{"formula": "calcite-type InBO₃", "xc": "HSE06@PBE", "calculated bandgap [eV]": 4.65, "experiment": "band gap 5.3 eV (calcite type, powder)"}
{"formula": "Mo2SeTe3", "sg": "P3m1", "case": "+2% uniaxial strain along [11-20], other dimensions held", "xc": "BLYP", "calculated bandgap [eV]": 0.47}
{"formula": "SnSi₃CGe₃", "sg": "Amm2", "case": "under uniaxial strain of -1% in the [010] direction", "xc": "PW91+SOC", "calculated bandgap [eV]": 0.00}
{"formula": "Mo2Ag2Cu", "sg": "I4mm", "case": "+4.5% shear strain between [100] and [001]", "xc": "DFT-PBE", "calculated bandgap [eV]": 0.00}